DFT results

The In_Sn defect (next to 3 Br and 3 I) in Sn3Br2I4 [P-3m1] (1 of 12 replaced) was studied in HSE06 (remark: doubtful), where its total spin moment ms of the cell equals 1 Bohr magnetons and its maximum local spin moment equals 0.370 Bohr magnetons.
Within r2SCAN, the Au_Ni defect in inverse spinel diiron nickel tetraoxide [Imma] (1 of 4 replaced) (remark: doubtful: two programs disagree under PBEsol) is found to have a total spin moment ms of the cell of 45 Bohr magnetons.
Within r2SCAN, the Br_O defect (site 1 of 4) in Ti3Sr4O10 [I4/mmm] (10% Br-doped) is found to have a total spin moment ms of the cell of 1 Bohr magnetons and a maximum local spin moment of 0.695 Bohr magnetons.
Pb substituting for Cr (site 1 of 2) in MnCr2GeTe6 [R3] (1 in 6) was studied in HSE06, where its total spin moment ms of the cell equals 24.39 Bohr magnetons and its maximum local spin moment equals 4.055 Bohr magnetons.
Hf substituting for Cu in BaCu2O2 [I41/amd] (1 in 12) was studied in LDA (remark: doubtful), where its total spin moment ms of the cell equals 0.412 Bohr magnetons and its maximum local spin moment equals 0.167 Bohr magnetons.
Within r2SCAN, the V_F× defect in PbAgCsF6 [P312] (supercell size: 27 atoms) is found to have a total spin moment ms of the cell of 1 Bohr magnetons and a maximum local spin moment of 0.564 Bohr magnetons.
The Ga_Cu defect in Cu2Na3SbO6 [C2/m] (1 of 6 replaced) was studied in r2SCAN+D4 (remark: not the ground state), where its total spin moment ms of the cell equals 4 Bohr magnetons and its maximum local spin moment equals 0.591 Bohr magnetons.
Ba4Sr2O5N [C2] (close pair) was studied in HSE06, where its total spin moment ms of the cell equals 2 Bohr magnetons and its maximum local spin moment equals 0.952 Bohr magnetons.
Cl substituting for S in CsCu3S2 [P-3m1] (1 in 12) was studied in PBEsol, where its total spin moment ms of the cell equals 1 Bohr magnetons and its maximum local spin moment equals 0.119 Bohr magnetons.
Within r2SCAN, the Co_Ru defect in RuLaCa2O6 [R-3] (1 of 4 replaced) (remark: doubtful: the moment doesn't fit the electron count, so bands are partly filled on this k-mesh) is found to have a total spin moment ms of the cell of 10.58 Bohr magnetons and a maximum local spin moment of 2.059 Bohr magnetons.
The Ag_Si defect (site 2 of 2) in silicon(IV) oxide (SiO2) [Cc] (1 of 12 replaced) was studied in PBEsol (remark: doubtful: the cell isn't fully relaxed), where its total spin moment ms of the cell equals 3 Bohr magnetons and its maximum local spin moment equals 0.792 Bohr magnetons.
Within HSE06, the Ti_Ru defect (site 1 of 3) in tetragonal Ru2Ge3 (1 of 16 replaced) (remark: doubtful: the moment doesn't fit the electron count, so bands are partly filled on this k-mesh) is found to have a total spin moment ms of the cell of 1.501 Bohr magnetons and a maximum local spin moment of 0.638 Bohr magnetons.